Simulation summary

Crystal, Symmetry, System, Functional, Remark, Result
amorphous silicon oxycarbide with 9% C and no H (modelled as Si42C10O64), -, "one He atom, at one cell's lowest site, centred 3.01 Å from the nearest atom of the undisturbed glass, closest contact He to O 3.01 Å", r2SCAN on r2SCAN+rVV10 geometries, not checked against measurements; the glass is a bond-switching model, "insertion energy (from the gas phase, negative when bound) 0.00 eV"
an extra Ru atom in amorphous HfO2, -, "charge 0, mean over cells' lowest sites", DD-PBE0 on r2SCAN geometries, not checked against measurements; a learned potential made the glass, insertion energy relative to an isolated Ru atom -2.56 eV
hexagonal tantalum silicide (TaSi₂), "P6₂22, No. 180", "Zn-for-Si substitution, rich conditions defined by equilibrium with the elemental solids or by vacancy formation energies falling to zero, other intermetallic or compound phases disregarded", optB86b-vdW on r2SCAN geometries, not checked against measurements, "defect formation energy of dissolved Zn, Ta-rich chemical potentials, bulk Zn reference -0.05 eV; defect formation energy of dissolved Zn, Si-rich chemical potentials, bulk Zn reference 0.63 eV"
tetragonal Nb-Al compound NbAl₃, "I4/mmm, No. 139", "bound O–vacancy pair, with the vacancy on the Nb site,, O neighboring 4 Al, incl. Nb vacancy formation, μ_O from H₂O with H₂ as product, μ_Nb from pure Nb", r²SCAN, not checked against measurements, solution energy without ZPE correction 1.75 eV; heat of solution with zero-point correction 1.50 eV
porous methylated silica glass (SiCOH) containing two CH3 groups per three Si (modeled by Si₂₇C₁₈O₄₅H₅₄), -, "one triplet O2 molecule, lowest-energy interstitial site of one cell, centre 3.1 Å from the nearest pristine host atom, shortest contact with the host O···H 2.83 Å", rev-vdW-DF2 on r2SCAN+rVV10 geometries, not checked against measurements; the glass is a bond-switching model; the search can miss sites where the gas takes an electron or reacts, "insertion energy (from the gas phase, negative when bound) -0.21 eV"
cubic cobalt silicide (CoSi), "P2₁3, No. 198", "F at an interstitial site, lowest-energy site, F coordinated by 2 Si and 2 Co, relative to gas-phase F₂", PBEsol on rescaled r2SCAN geometries, not checked against measurements, solution energy without ZPE correction 2.86 eV; dissolution energy with r2SCAN zero-point correction 2.90 eV
added Ba atom in a-SiO₂, -, "q = 0, average of the lowest-energy sites of the cells", DD-PBE0 on r2SCAN geometries, not checked against measurements; a learned potential made the glass, insertion energy relative to an isolated Ba atom -2.19 eV
cubic Pt, "Fm3̄m, No. 225", "B at an interstitial site, most favorable B site, 6-fold coordinated by Pt, μ_B = μ(α-rhombohedral B)", PBEsol on rescaled r2SCAN geometries, "the same calculation in r2SCAN missed its lab check on heats of solution; run without spin, though r2SCAN would give the crystal moments", solution energy without ZPE correction -0.19 eV